Q: What does DFT-HSE06 give for gold in an interstitial position in Si (at the energy minimum of the migration path) (remark: the same calculation in r2SCAN missed its lab check)?
A: The lowest eigenvalue of the elastic dipole tensor in charge state +1, with the Fermi level at the VBM (positive for lattice expansion) is 8.8 eV, the second-largest principal value of the elastic dipole tensor P_ij at q = +1 with the Fermi level at the valence band edge (positive sign for expansion) is 12.4 eV and the maximum principal elastic dipole, charge +1, E_F − E_VBM = 0 (positive for expansion) is 12.4 eV.

Q: What does r²SCAN+rVV10 give for one Au atom on free-standing monolayer h-BN with a four-atom hole (one N and its three neighbours) whose 6 rim atoms each carry one H (remark: this method missed its lab check)?
A: The binding energy at the most stable site, relative to the free atom (positive = bound) is 0.68 eV, the relative energy of the permeation transition state (reference: isolated atom) is 0.49 eV, the ΔE at the most stable site vs. bulk Au is 3.14 eV, the energy of the penetration transition state referenced to bulk Au is 4.30 eV, the ΔE at the most stable site, relative to an adatom on the defect-free sheet is -0.13 eV and the energy relative to an adatom on the pristine sheet at the transition state for passing through is 1.03 eV.

Task: estimate the r²SCAN-D4//ωB97X-D3(BJ) result for formation of a rearranged PbI₃⁺ ion via e⁻ + PbI₄ → PbI₃⁺ + I + 2e⁻ in the gas phase (remark: not checked against measurements).
Answer: thermodynamic threshold energy at 0 K 9.41 eV

Q: What does RPBE give for a 2-atom Ta cluster on Cu(100) (lowest form found, unreacted with the surface) (remark: the same calculation in r2SCAN+rVV10 missed its lab check)?
A: The per-atom dissociation energy of the supported cluster into isolated adatoms is 1.12 eV, the dissociation energy for loss of one atom as an isolated adatom is 2.24 eV, the formation energy per atom relative to the bulk metal is 2.54 eV and the E_b = (E_slab + n E_atom − E_cluster/slab)/n is 4.94 eV.

Task: estimate the HSE06 ΔSCF on r²SCAN+rVV10 geometries result for a surface Hf atom (bonded to 6 O, and to O of the adsorbate; 1.8 Å below the adsorbate-free surface's top heavy atom; one of 2 alike) beside reacted tBuCOOH (split into C5H9O2 (on Hf) and H (on O)) on hydroxylated monoclinic HfO2(-111), with 2.3 terminal OH and 2.3 bridging OH per nm² (coverage 0.76 per nm²) (remark: its lab check passed, but had no case like this; its calibration, in a metal, may not carry over; other products may be lower; less sure for a transition metal in a compound).
Answer: binding energy E_b of the hafnium 4f7/2 level with respect to the vacuum level of the surface without adsorbates (calibrated to one measured line) 21.43 eV

Task: estimate the optB86b-vdW result for a 5-layer stack of MoS2 in AbA CaC BcB CbC BaB stacking (stacking sequence read from the bottom up, capital letters denote anions) (remark: not checked against measurements).
Answer: VBM relative to the vacuum level above -5.529 eV and E_CBM − E_vac (top side) -4.568 eV

Q: What does B2GP-PLYP-D3(BJ)//ωB97X-D3(BJ) give for the gas-phase dissociation AlEtCl2 → AlCl2 + C2H5 (remark: not checked against measurements)?
A: The bond strength (BDE, 0 K) is 3.27 eV.

Q: What does RPBE give for a near-interface Si dangling bond with three Si back-bonds at SiO₂/Si(001) (0.7 Å into the Si from interface 2, total charge 0, reaction: Si• + H2 → Si-H + H) (remark: one path at one site in one model; the released atom ends up bonded, not free; an end point may not be fully relaxed; more than one step, with one saddle converged; the same calculation in HSE06 missed its lab check)?
A: The transition-state energy, E_TS, with the bare neutral dangling bond and H₂ in the gas phase as the energy zero is 1.53 eV.

Task: estimate the rev-vdW-DF2 result for a SiBr₄ surface species on tetragonal MoSi₂(110) with Mo and Si in the outermost layer.
Answer: nearest-neighbour Br_ads–Mo_surf distance 2.66 angstrom, shortest bond between an Si atom of the adsorbate and an Si atom of the surface 2.53 angstrom and longest intra-adsorbate Br-Si bond length 2.55 angstrom

Q: What does HSE06-D3(BJ)//r²SCAN+rVV10 give for the etch step (*O)SiF3 + HCl(g) → *OH + SiClF3(g) (HCl breaking the last Si-O back bond; once the site has reacted with 1 HF) on α-quartz SiO2(0001) with 9.7 geminal silanols per nm² (1.44 nm² cell) (remark: r2SCAN+rVV10 missed its lab check on barriers)?
A: The reaction barrier with respect to the adsorbed reactant is 1.67 eV, the apparent activation barrier relative to the separated reactants is 1.38 eV, the reverse barrier from the adsorbed products is 1.53 eV and the overall barrier including desorption (largest rise from any state to a later one) is 1.67 eV.

Q: What does DFT-HSE06 give for the fluorine–fluorine complex (F_O–Fᵢ) in monoclinic ZrO₂ [P2₁/c, No. 14] (minimum-energy configuration at every charge state) (remark: the supercell may bias an open shell's anisotropy; not checked against measurements)?
A: The ε(+1/0) − E_VBM at ΔV/V = -1.5% (hydrostatic) is 0.663 eV, the ε(+1/0) − E_VBM at ΔV/V = +1.5% (hydrostatic) is 0.782 eV, the ε(+1/0) − E_VBM at -2% biaxial (001) strain is 0.787 eV, the ε(+1/0) − E_VBM at +2% biaxial (001) strain is 0.676 eV, the ε(+1/0) − E_VBM under [100] uniaxial stress at -1% strain is 0.698 eV and the ε(+1/0) − E_VBM under [100] uniaxial stress at +1% strain is 0.735 eV.

Task: estimate the DFT (LDA) result for Hf-substituted perovskite BaTiO₃ (7 Hf on Ti sites per 8 formula units) (single quasirandom supercell, fully relaxed at zero pressure, P4/m phase, pseudocubic lattice parameters a ≤ b ≤ c) (remark: the same calculation in PBEsol on the r2SCAN+rVV10 structure missed its lab check; its symmetry isn't settled).
Answer: ε_∞ along a 4.93, high-frequency dielectric constant along b 4.93 and high-frequency relative permittivity parallel to the c axis 4.95

Q: What does ωB97M-V//ωB97X-D3(BJ) give for the gas-phase dissociation PF3⁻ → PF2 + F⁻ (remark: not checked against measurements; the ion is at best metastable)?
A: The dissociation energy at 0 K is 1.96 eV.

Q: What does DFT-r2SCAN give for an O atom (bonded to 2 Ga and 1 Zn; 3.48 Å from the defect) at interstitial H (charge -1; as a hydroxyl; nearest metals Ga at 2.4 Å, Zn at 2.5 Å, Zn at 2.5 Å, Ga at 2.8 Å and In at 3.0 Å) in non-crystalline In–Ga–Zn oxide with [In]:[Ga]:[Zn] = 1:4:1 (remark: not checked against measurements; a learned potential made the glass; it may ionize in a larger cell; metals trap two of the electrons, and in HSE06 such forms are almost never as stable as charge +1; without the cell's charged background, about 0.2 eV higher per unit of positive charge; with the core hole its sign may differ)?
A: The O 1s binding energy shift in the initial-state approximation, relative to the O mean in the pristine film is -0.34 eV and the initial-state contribution to the O 1s binding energy shift, referenced to the same atom with no defect present is 0.07 eV.

Q: What does DFT-r2SCAN give for an O vacancy holding one H in amorphous In-Ga-Zn oxide (In:Ga:Zn = 5:1:6) (charge +1, with H bonded to In at 1.77 Å, In at 2.05 Å, Zn at 2.22 Å, and 2.45 Å from the nearest O) (remark: a learned potential made the glass; this method's wavenumbers just missed their lab check)?
A: The highest harmonic vibrational frequency of H is 1664 cm⁻¹ and the Bader atomic charge of H is -0.43 e.

Task: estimate the r²SCAN + transition-state theory with a kT/h prefactor result for host-network oxygen near the interface of a-InGaZnO₄ covered by a-Al₂O₃ (5.1 Å into the amorphous Al2O3 from interface 1, total charge +1, reaction: O-H → H on another O, sought towards the channel's middle) (remark: one path at one site in one model; not checked against measurements).
Answer: log10 of the forward rate constant (s⁻¹) from the ZPE-corrected barrier at 125 °C 7.4, log10 of the forward rate constant (s⁻¹) from the ZPE-corrected barrier at 400 °C 9.9, common logarithm of the zero-point-corrected back-reaction rate in s⁻¹ at 125 °C 4.6 and common logarithm of the zero-point-corrected back-reaction rate in s⁻¹ at 400 °C 8.2

Task: estimate the RPA+rSE@PBEsol//r²SCAN+rVV10 result for HfCl₄ adsorbed on germanium (100)-(2×1) terminated with one H per dimer atom (adsorbed without dissociation, 0.78/nm²) (remark: not checked against measurements).
Answer: energy of adsorption, negative when adsorption is favorable -0.67 eV

Q: What does r²SCAN+rVV10//rev-vdW-DF2 give for the reaction TiBr4(g) + 3 Al(CH3)3(g) → Al3Ti(s) + 5/2 C2H6(g) + 4 CH3Br(g) (remark: this method missed its lab check, putting depositions too far uphill)?
A: The reaction energy from total electronic energies is 2.26 eV, the reaction free energy ΔG(T = 200 °C, p_i = 1 bar for each gas) is 1.98 eV, the reaction free energy ΔG(T = 300 °C, p_i = 1 bar for each gas) is 1.87 eV and the reaction free energy ΔG(T = 400 °C, p_i = 1 bar for each gas) is 1.78 eV.

Task: estimate the optB88-vdW//rev-vdW-DF2 result for BC adsorbed on Si-terminated PtSi(011) (axes b < a < c) (remark: the same calculation in rev-vdW-DF2 missed its lab check; the surface itself rearranges).
Answer: formation energy w.r.t. BH₃(g) + CH₄(g) + H₂(g) 2.34 eV

Task: estimate the DFT-PBEsol result for tetragonal rutile SnO₂ (remark: the same calculation in r2SCAN+rVV10 missed its lab check; the gap is narrow, which makes responses unsure).
Answer: static dielectric constant κ (at 0 K) 12.5

Q: What does scalar-relativistic Hartree-Fock give for a neutral Sr atom interacting with a neutral Xe atom in vacuum (lowest-lying state found, measured from the free-atom dissociation limit) (remark: not checked against measurements)?
A: The potential energy of interaction with the atoms 1.4 Å apart is 75.71 eV, the potential energy of interaction with the atoms 1.5 Å apart is 56.54 eV, the potential energy of interaction with the atoms 1.6 Å apart is 42.11 eV, the potential energy of interaction with the atoms 1.8 Å apart is 23.31 eV, the potential energy of interaction with the atoms 2 Å apart is 13.09 eV and the potential energy of interaction with the atoms 2.2 Å apart is 7.414 eV.

Task: estimate the HSE06 (relaxed in HSE06) + transition-state theory with r²SCAN prefactors result for missing oxygen atom in amorphous In-Zn oxide with an In-to-Zn atomic ratio of 5:1 (number of atoms: 174, sample index: 4) (remark: a learned potential made the glass; not checked against measurements; corrected for the glass's own relaxation).
Answer: Arrhenius activation energy of the defect diffusivity (q = +2, 100–400 °C) 1.21 eV and log10 of the diffusion pre-exponential factor D_0 in cm²/s, charge state +2, 100 to 400 °C -2.1

Task: estimate the r²SCAN with HSE06 band edges result for a sulfur substitutional on nitrogen in AlN (remark: a further charge may be stable; this method missed its lab check).
Answer: highest stable charge state 1 e and lowest stable net charge 0.00 e

Task: estimate the CCSD(T) with measured sublimation enthalpies result for the reaction MoF6(g) + 3 chd(g) → Mo(s) + 3 C6H6(g) + 6 HF(g) (chd: 1,3-cyclohexadiene).
Answer: 298 K reaction enthalpy -1.73 eV